compound; symmetry; method; E_f [eV per atom]
Li6Ca2PbO6; R-3; r2SCAN; -2.14
Nb7In2C6; P-3m1; r2SCAN; -0.57
CeZr6Sn16TcO48; P-31m; r2SCAN; -2.29
Sr3PdO4; P2/m; r2SCAN; -2.41
Zr5RuSb3; P63/mcm; r2SCAN; -0.72
CuHgBeGaTe4; I-4; r2SCAN; -0.30
Ca4Hf3O10; Pbca; HSE06; -3.40
Hf4TaC4N; C2/m; r2SCAN; -1.23
MgHfAs2; P3m1; r2SCAN; -0.85
Cs3Bi2(PO4)3; C2/c; r2SCAN; -2.19
Zn2Ta2NF11; P4/mmm; HSE06; -2.83
Y2O2Te (yttrium oxytelluride); I4/mmm; r2SCAN; -3.25
VAlSi30C32; P-43m; r²SCAN+rVV10; -0.28
SrPbSi5N8; Pmn21; HSE06; -1.05
Ni2In2O7; P-1; r2SCAN; -1.05
Ca9Sc2O12; P-3m1; HSE06; -3.14